Calculated properties

WMoO6, isolated sheet, uniaxially strained by +2.4% along a shortest lattice vector by HSE06@PBE (remark: doubtful) -> ionization energy 9.19 eV
Mo2SSe3, isolated sheet, isotropic in-plane strain of +0.75% by PBE0@PBE (remark: doubtful) -> ionization energy 6.20 eV
TlGaTe2, isolated sheet by PBE (remark: doubtful) -> ionization energy 4.66 eV
ZnCdCl4, sheet by PBEsol -> ionization energy 7.77 eV
Sb2S3, isolated sheet by PBEsol -> ionization energy 5.37 eV
WSSe, isolated sheet, uniaxially strained by +1% along a shortest lattice vector by r2SCAN -> ionization energy 5.58 eV
LiGaI4, isolated sheet by LDA -> ionization energy 6.08 eV
InTe, sheet, +2% biaxial strain in its plane by PW91 -> ionization energy 5.40 eV
Bi2Te3, isolated sheet by PBEsol+D3 -> ionization energy 5.33 eV
In3Al2GaSe6, isolated sheet by LDA (remark: doubtful) -> ionization energy 6.37 eV
AlSe, isolated sheet, lattice fixed to that of GaSe by PBE0@PBE -> ionization energy 6.61 eV
HfS2, isolated sheet, uniaxial strain of +4% parallel to the shortest primitive vector, no Poisson relaxation by LDA -> ionization energy 6.67 eV
TiSSe, isolated sheet by HSEsol -> ionization energy 6.75 eV
SnGe3Se4, sheet, +0.8% biaxial strain in its plane by PBE (remark: doubtful) -> ionization energy 4.54 eV
CrOBr, isolated sheet, isotropic in-plane strain of -3% by PBE+U -> ionization energy 5.94 eV
In4TeSeS2, isolated sheet, uniaxial ΔL/L_0 = +1% along the in-plane direction orthogonal to a shortest lattice vector by PBE (remark: doubtful) -> ionization energy 5.91 eV
WSeTe, isolated sheet by PBE (remark: doubtful) -> ionization energy 5.27 eV
GeS, isolated sheet, uniaxially strained in-plane by +2.4%, normal to a shortest lattice vector, remaining dimensions unchanged by PBE -> ionization energy 4.72 eV
ZrSnS4, isolated sheet by HSE06 -> ionization energy 7.16 eV
WMoSe4, isolated sheet by PBE -> ionization energy 5.18 eV
As2Te3, isolated sheet, uniaxially strained by -0.75% along a shortest lattice vector by PBEsol -> ionization energy 4.70 eV
GeSe, sheet, +1% biaxial strain in its plane by LDA (remark: doubtful) -> ionization energy 5.92 eV
Bi2Ga4Se6Te3, isolated sheet, lattice fixed to that of Bi2Sb4Se6Te3 by r2SCAN -> ionization energy 5.90 eV
Sn2SSe, isolated sheet by r2SCAN (remark: doubtful) -> ionization energy 4.58 eV
Hf2TiS3Se3, sheet by PBEsol -> ionization energy 5.49 eV
Bi4S3Te3, sheet, +3% uniaxial strain in its plane, at right angles to a shortest lattice vector, other dimensions held by PBEsol (remark: doubtful) -> ionization energy 5.38 eV
GeBi2Se2Te2, isolated sheet by r2SCAN -> ionization energy 5.10 eV
SnSe2, isolated sheet by HSE06 -> ionization energy 6.59 eV
ScSbS3, isolated sheet by revTPSS -> ionization energy 6.06 eV
Al2SeS, sheet, +2% biaxial strain in its plane by r2SCAN -> ionization energy 6.09 eV
WSe2, isolated sheet, lattice fixed to that of WS2 by PBE -> ionization energy 4.94 eV
GeTe, isolated sheet by PBE+SOC -> ionization energy 3.96 eV